diamond cubic Si, defect pair of interstitial Mn and substitutional Au, net spin 4 μB at charge 0 and 5 μB at charge -1 by r²SCAN (remark: the carrier changes its orbital on the way; such barriers missed their lab check, and real ones can be far lower) → classical barrier to electron trapping by the defect in charge state 0, from configuration-coordinate curves 0.01 eV, Marcus barrier for electron capture in charge state 0 0.01 eV, Marcus barrier for hole capture in charge state -1 1.36 eV